Computed values

At the MS0 level, a neutral N vacancy defect (next to 1 Al and 3 Ga) in hexagonal AlGa₂N₂P [P6₃mc] (36 atoms per supercell, pure elements as reference) (remark: doubtful: it includes the strain energy of another functional's geometry) shows an E_f of 3.76 eV.

At the TM level, a neutral Se vacancy defect (next to 1 Mo and 2 V) in orthorhombic VMoSe₄ [Pmma] (24 atoms per supercell, pure elements as reference) (remark: doubtful: it includes the strain energy of another functional's geometry) shows an E_f of 2.68 eV.

According to PBEsol, a neutral Al vacancy defect (site 1 of 4) in monoclinic Al₄Ga₂P₃As₃ [Pm] (24 atoms per supercell, pure elements as reference) (remark: doubtful) has an E_f of 4.20 eV.

At the MACE-MPA-0 (machine-learned potential) level, a neutral Ni vacancy defect in tetragonal NiRh [I4₁/amd] (Rh-rich case, periodic cell with 36 atoms) shows an E_f of 1.52 eV.

At the rev-vdW-DF2 level, a neutral Rh vacancy in a sheet of Nb2RhS6 (45-atom cell, from the pure elements) (remark: doubtful: it includes the strain energy of another functional's geometry) shows an E_f of 2.74 eV.

At the LDA level, a neutral Zn self-interstitial in monoclinic Zn₃SbI₃ [Pm] (28 atoms per supercell, pure elements as reference) (remark: doubtful: it includes the strain energy of another functional's geometry) shows an E_f of 1.50 eV.

According to HSE06, a neutral Hf-on-Zr antisite (15-fold site) in hexagonal Ga₃Zr₇Hf₃Sb₃ [P6̄2m] (32 atoms per supercell, pure elements as reference) (remark: doubtful: it includes the strain energy of another functional's geometry) has an E_f of 0.30 eV.

According to SevenNet-0 (machine-learned potential), a neutral As vacancy defect (site 3 of 3) in tetragonal Pt₃MnLa₂As₄ [P4̄m2] (30 atoms per supercell, pure elements as reference) (remark: not the ground state) has an E_f of 1.07 eV.